| crystal | space group | system | theory | remark | result |
|---|---|---|---|---|---|
| orthorhombic Li5CuO3 | Cmme | - | DFT-r2SCAN | - | density 3.07 g/cm^3; ΔE vs. competing phases 28 meV/atom; cohesive energy 3.98 eV per atom |
| tetragonal KBa2CoO5 | I4/mcm | - | r2SCAN+U | - | volume 17.3 Å^3/atom |
| orthorhombic KBa2GdTe4 | Fmm2 | - | r2SCAN+rVV10 | - | heat of formation -1.79 eV per atom |
| orthorhombic AlOI | Pca2_1 | - | r2SCAN+rVV10 | - | heat of formation -2.12 eV per atom |
| trigonal Mn2RuPd3Pt6 | P-3m1 | - | DFT-r2SCAN | - | density 15.71 g/cm^3; ΔE vs. competing phases 40 meV/atom; cohesive energy 5.23 eV per atom; N(EF) 0.70 per eV per atom |
| orthorhombic HfTaP | Pnma | - | DFT-r2SCAN | - | bulk modulus B 196 GPa |
| La5NiPb2 | I4/mcm | - | DFT-r2SCAN | - | volume 32.2 Å^3/atom |
| monoclinic Mn7O8 | C2/m | - | r2SCAN+U | the magnetic order is undecided | maximum local magnetic moment 4.13 μB; magnetisation μ0M 0.41 T; unsigned degree of spin polarisation at EF 29 %; magnetic energy difference ΔE = E_other − EFM (lowest-energy other order) -46.9 meV per magnetic atom |
| orthorhombic ZnNi2Co2O8 | Imm2 | element: Li | the filling of voids (a learned potential's choice of filling) | - | lithium uptake in atoms per formula unit 1 |
| orthorhombic Cs2HfS3 | Cmcm | - | DFT-r2SCAN | - | net magnetic moment μ 0.00 μB/atom |
| tetragonal K2HgSnTe4 | I-42m | - | DFT-PBE | - | volume 36.2 Å^3/atom |
| SrCrO2 | Cmcm | start: r²SCAN | spin-polarised G0W0 from r2SCAN | - | E(lowest empty d) − E_CBM (G0W0, r2SCAN starting point) 0.15 eV |
| orthorhombic K2LiScP2 | Ibam | - | HSEsol | - | calculated smallest direct gap 1.99 eV; density 2.14 g/cm^3; ΔE vs. competing phases -30 meV/atom |
| orthorhombic VO2 | Pbcn | double counting: fixed, kelvin: 600 | PBEsol+DMFT at 600 K with a fixed double counting | - | percentage of magnetic-ion-derived states at the poorer edge of the DMFT gap Eg, reported as 0 if Eg is zero or set by a wide band 0.0 % |
| triclinic TiCCl4F4 | P-1 | - | r2SCAN+rVV10 | - | heat of formation -1.93 eV per atom |
| hexagonal MnRhSi | P-62m | - | DFT-PBE | - | density 7.43 g/cm^3; ΔE vs. competing phases 38 meV/atom; cohesive energy 5.28 eV per atom; N(EF) 0.57 per eV per atom |
| orthorhombic LaInO3 | Pnma | - | DFT-r2SCAN | - | r2SCAN high-frequency relative permittivity 4.48 |
| monoclinic ZrSeS2 | P2_1/m | gap: HSE06, wavelength: 589, thickness: 500 | r2SCAN+rVV10 with independent particles and HSE06's gap, where absorption reaches 1 per μm | by direct transitions alone, 0.50 eV above the indirect gap | E(α = 1 μm⁻¹) 1.78 eV |
| rhombohedral Mn3Fe2O4F4 | R3m | - | r2SCAN+U | - | heat of formation -2.25 eV per atom |
| monoclinic BaLaCoO4 | C2/m | - | r2SCAN+U | - | volume 13.9 Å^3/atom |
| cubic Co3RhN | Pm-3m | - | DFT-r2SCAN | - | maximum local magnetic moment 1.79 μB; magnetisation μ0M 1.44 T; unsigned degree of spin polarisation at EF 85 %; magnetic energy difference ΔE = E_other − EFM (lowest-energy other order) 86 meV per magnetic atom |
| orthorhombic Tl3Hg2Sc2F11 | Cmmm | NSP calculation | r2SCAN+rVV10 | - | volume 18.5 Å^3/atom |
| tetragonal SrNdFeO4 | I4mm | - | r2SCAN+U | 4f moments left out | maximum local magnetic moment 3.85 μB; magnetisation μ0M 0.00 T; magnetic energy difference ΔE = E_other − EFM (lowest-energy other order) -237 meV per magnetic atom |
| tetragonal TbBi2O4Br | P4/mmm | - | DFT-PBE | - | elastic shear modulus 34 GPa; elastic modulus 86 GPa |
| high-temperature monoclinic BiPO4 | - | - | DFT-r2SCAN | - | elastic shear modulus 37 GPa; elastic modulus 92 GPa |
| BeCoSiO4 | I-4 | - | r2SCAN+U | - | maximum local magnetic moment 2.54 μB; magnetisation μ0M 0.00 T; magnetic energy difference ΔE = E_other − EFM (lowest-energy other order) -2.4 meV per magnetic atom |
| natroxalate (Na2C2O4) | - | - | r2SCAN+rVV10 | - | density 2.44 g/cm^3; ΔE vs. competing phases 19 meV/atom; cohesive energy 5.31 eV per atom |
| orthorhombic La3Au4Si4 | Immm | - | DFT-r2SCAN | - | heat of formation -0.85 eV per atom |
| rhombohedral Li4CdO3 | R-3m | - | DFT-r2SCAN | - | density 4.20 g/cm^3; ΔE vs. competing phases 1 meV/atom; cohesive energy 3.79 eV per atom |
| Pt5Bi4Te2 | P-3m1 | - | r2SCAN+rVV10 | - | smallest principal plasma frequency 3.43 eV; free-carrier plasma frequency along the direction where it is highest 5.12 eV; rms Fermi velocity 6.36 10⁵ m/s; electron mean free path–resistivity product λρ_0 15.4 10⁻¹⁶ Ω m²; ρ × λ (best axis) 12.7 10⁻¹⁶ Ω m²; product of bulk resistivity and mean free path along the least favourable axis 27.2 10⁻¹⁶ Ω m² |
| BeB2Se4 | I-4 | - | DFT-r2SCAN | - | density 4.82 g/cm^3; ΔE vs. competing phases 28 meV/atom; cohesive energy 4.12 eV per atom |
| GdIr | Cmcm | - | DFT-r2SCAN | - | volume 21.9 Å^3/atom |